First-principles data

trigonal Sr2PtGaGe2 (P3m1, no. 156) by r2SCAN+rVV10, from the Fermi surface → average plasma frequency 3.40 eV
orthorhombic CsTa3Te3 (Immm, no. 71) by r2SCAN+rVV10, from the Fermi surface → average plasma frequency 3.25 eV